Simulation summary

Pd$_2$Pt$_9$Sb (space group P4/mmm, tetragonal), Au$_{\mathrm{Pd}}$, 1-in-8 replacement by r²SCAN -> energy of substitution 0.30 eV
CNaNpO$_5$ (space group Pmn2$_1$, orthorhombic), Va$_{\mathrm{O}}^{0}$ (site 3 of 4), supercell size: 32 atoms by PBEsol -> net spin magnetization integrated over the cell 10 μ_B
Ag$_6$Au$_3$NiRh$_2$ (space group Cmmm, orthorhombic) by LDA (remark: doubtful: it includes the strain energy of another functional's geometry) -> ΔH$_f$ 0.20 eV atom⁻¹
LaRh2P2 (space group P3221), neutral Rh interstitial, 30-atom cell, from the pure elements by PBEsol -> energy of formation 0.29 eV
wurtzite CuH, Pb$_{\mathrm{Cu}}$, 1-in-18 replacement by BLYP -> calculated largest spacing between adjacent energy levels near the Fermi level 0.386 eV, calculated energy of the lowest unoccupied state relative to the highest occupied state 0.000 eV
GeMnY, (001) surface slab, around 14 Å in thickness, indices relative to the ordered structure's axes, outermost Y exchanged for Ga by PBEsol -> N(E) within ~0.2 eV of E$_F$ 0.748 states/eV per atom, degree of spin polarisation around E$_F$ -6.25 %, max. atomic spin moment m$_s$ 2.176 μ_B
Ba$_2$F$_6$Mg (space group P$\bar{3}$m1, trigonal), (10$\bar{1}$0) surface plane, t$_{film}$ = 5.0 Å by HSE06 -> ionization energy 6.85 eV
HfVO4 (space group C2/m), (100) surface, 18.1 Å film by PBEsol -> net spin moment 0.17 μ_B/atom